1. β-N4Si3 in #176, Ir substituting for Si, charge 0, spin 1/2, about Cs symmetry, nucleus: Si with 4 N at 1.71 to 1.76 Å, 2.97 Å from the atom with the most spin, mean of 2 alike: PBEsol on HSE06 geometries (remark: the isotropic part lacks core polarization) isotropic hyperfine constant a(²⁹Si) -16.4 MHz, b(²⁹Si) (A∥ = a + 2b) -1.11 MHz
2. 4H-CSi, C vacancy defect paired with Ga substituting for Si, 4H polytype, charge 0, spin 1/2, on the hexagonal site of Si and the quasi-cubic site of C, about Cs symmetry, nucleus: Si with 4 C at 1.88 to 1.91 Å, 3.05 Å from the atom with the most spin: DD-PBE0 on HSE06 geometries (remark: the isotropic part lacks core polarization) isotropic hyperfine constant a(²⁹Si) -21.0 MHz, b(²⁹Si) (A∥ = a + 2b) -2.51 MHz
3. zinc-blende Si0.5Ge0.5, Zn substituting for Si, an ordered alloy, charge 0, spin 1, about C3v symmetry, nucleus: Si with 4 Ge at 2.40 to 2.41 Å, 2.4 Å from the atom with the most spin, mean of 6 alike: r²SCAN on HSE06 geometries (remark: probably depends on the cell's size; the isotropic part lacks core polarization) isotropic hyperfine constant a(²⁹Si) -3.41 MHz, b(²⁹Si) (A∥ = a + 2b) -1.80 MHz
4. Si, Ni interstitial defect paired with In on a lattice site, charge 0, spin 1/2, about Cs symmetry, nucleus: Si with 4 Si at 2.34 to 2.36 Å, 4.51 Å from the atom with the most spin, mean of 2 alike: PBEsol on HSE06 geometries (remark: rough, as it's sensitive to the k-mesh; the isotropic part lacks core polarization) isotropic hyperfine constant a(²⁹Si) -2.44 MHz, b(²⁹Si) (A∥ = a + 2b) -2.33 MHz